Calculated properties

We ran PBEsol on the neutral iridium vacancy (VIr) in Au₃Ir₂Hf₃ (P-62m) (calculated in a cell of 24 atoms) and found that its density of electronic states g(E) within roughly 0.4 eV on either side of the Fermi level is 0.574 states/eV per atom.
When gallium substituting for silicon (GaSi) in ZnBaSi (P6₃/mmc) (doped with 25% gallium) is calculated with v2-sregTM, the density of electronic states g(E) within roughly 0.4 eV on either side of the Fermi level is 0.510 states/eV per atom.
We ran r²SCAN+SOC on Sc₃As₂Te (C2/m) and found that its density of electronic states g(E) within roughly 0.4 eV on either side of the Fermi level is 0.358 states/eV per atom.
We ran HSEsol on Pb substituting for In in Zr2InN (P63/mmc) (1 in 8) and found that its density of electronic states g(E) within roughly 0.4 eV on either side of the Fermi level is 0.319 states/eV per atom.
We ran LDA on a neutral Mo-on-W antisite (next to 7 Mo and 1 W) in W3Mo13 (Amm2) (32-atom cell) and found that its density of electronic states g(E) within roughly 0.4 eV on either side of the Fermi level is 0.669 states/eV per atom.
We ran SG4 on Ga₃Al₃Cu₂La₂ (C2) and found that its density of electronic states g(E) within roughly 0.4 eV on either side of the Fermi level is 0.291 states/eV per atom and its mixing energy relative to LaCuGa₃ and LaCuAl₃ in the I4mm structure is -31.62 meV/atom.
We ran vdW-DF on the neutral chromium vacancy (VCr) in Al₆CrTi (P4/mmm) (calculated in a cell of 32 atoms) and found that its density of electronic states g(E) within roughly 0.4 eV on either side of the Fermi level is 0.409 states/eV per atom, its spin polarisation in the vicinity of the Fermi level is -5.25 %, its total magnetic moment per cell is 4.079 Bohr magnetons and its highest spin magnetic moment among all atomic sites is 2.227 Bohr magnetons.
When Mg substituting for Pt in PtCoO2 (R-3m) (1 in 7) is calculated with HSE06, the density of electronic states g(E) within roughly 0.4 eV on either side of the Fermi level is 0.070 states/eV per atom.